Simulation summary

Compound	Symmetry	Case	Functional	Remark	Result
Ta2WTiC4	I-4m2	(100) surface, 4.4 Å film	HSE	doubtful: it includes the strain energy of another functional's geometry	specific surface energy 1.73 J m⁻²
CaBa₂SeO₆ (110) surface	Fm3̄m	8.7 Å thick film	r²SCAN	-	specific surface energy 1.34 J m⁻²
AgAu3Ga4O8	R-3m	-	r²SCAN	-	E_form -1.37 eV per atom
Rh₆Mg₅Te	Cmmm	-	GGA-PBEsol	-	E_form -0.50 eV per atom
Al₃Ru₆NbTi₂	P3̄m1	-	r²SCAN	-	E_form -0.81 eV per atom
HP2-SiS2	P21/c	Au substituting for Si (site 3 of 3), 1 in 12	r²SCAN	-	total magnetic moment per cell 1 Bohr magnetons; maximum spin magnetic moment on a single atom 0.211 Bohr magnetons
HgCd₄MgTe₆	Cm	P(Te) (site 1 of 6), site fraction 1/18	GGA-PBEsol	-	substitution energy E_sub 1.36 eV
Rh₆Ca₂B (111) surface	Fm3̄m	14.0 Å thick film	HSE	-	work function Φ 3.82 eV
Al₂MgGeO₆ (010) surface	C2/c	10.2 Å thick film	HISS	-	calculated minimum direct band gap 4.724 eV
HfZr2NbZn8	Cm	neutral Zr vacancy (next to 1 Hf, 12 Zn and 3 Zr), 36-atom cell, from the pure elements	HSE	doubtful: it includes the strain energy of another functional's geometry	defect formation energy 1.51 eV
Y₂Ge₂Bi	P4/mbm	Cd(Bi), site fraction 1/6	GGA-PBEsol	-	density of states within about 0.4 eV of the Fermi energy 0.489 states/eV per atom
Al₃PtRu₄Ti₂ (112̄0) surface	R3m	6.4 Å thick film	r²SCAN	-	average nearest-neighbor distance 2.549 Å; distance between the top and bottom atomic planes of the slab 4.533 Å; minimum atomic pair distance r_min 2.484 Å
T′-La2CuO4	I4/mmm	Si substituting for O (6-fold site), 1 in 20	GGA-PBEsol	doubtful: the cell's symmetry or starting geometry may have kept it from a lower structure	substitution energy E_sub 3.18 eV
Ir₄ZrMg₃	Im3̄m	neutral Ir(Zr), 32-atom host supercell, chemical potentials taken from the elemental phases	r²SCAN	doubtful	defect formation energy 3.67 eV
Al₆Cu₂Ru (101̄1) surface	P3̄m1	9.9 Å thick film	optB88-vdW	-	density of states within about 0.2 eV of the Fermi energy 0.492 states/eV per atom
SrPtTeO6	P312	(11-20) surface, 10.5 Å film	MACE-MPA-0 (machine-learned potential)	-	specific surface energy 1.27 J m⁻²
Pd₁₂Hf₃Mg	P4/mmm	neutral Mg(Hf) (site 2 of 2), 32-atom host supercell, chemical potentials taken from the elemental phases	OFR2	doubtful: it includes the strain energy of another functional's geometry	defect formation energy 1.97 eV
Sn₄S₄Se₃Te	Cm	-	r²SCAN	-	cell parameter a 13.15 Å; lattice parameter b 7.703 Å; c 7.594 Å
GaMg₂Y₃	C2/m	-	BLYP	-	calculated VBM–CBM gap 0.00 eV
Ga₃NiY₃Si₂ (101̄0) surface	P6̄2m	17.6 Å thick film	HSEsol	-	work function Φ 3.07 eV
ordered Sn₀.₅Ge₀.₅Te (010) surface	Cm	4.3 Å thick film	HSE	-	calculated minimum direct band gap 1.006 eV
Al₅Co₂Rh₂Ru	Cm	Ge(Al) (next to 6 Al, 3 Co, 4 Rh and 1 Ru), site fraction 1/15	GGA-PBEsol	doubtful: it relaxed to a cell whose proportions differ from the given one's by over 8%	density of states within about 0.4 eV of the Fermi energy 0.286 states/eV per atom
ZnCoRh₂Sc₄	R3̄m	Ti(Sc) (next to 1 Co, 4 Rh, 6 Sc and 3 Zn), site fraction 1/16	optB88-vdW	-	density of states within about 0.4 eV of the Fermi energy 0.586 states/eV per atom
AlGa₃PSb₃	-	(112̄0) slab, roughly 8 angstroms thick, using the ordered phase's crystallographic axes	BEEF-vdW	-	CBM depth below vacuum 4.11 eV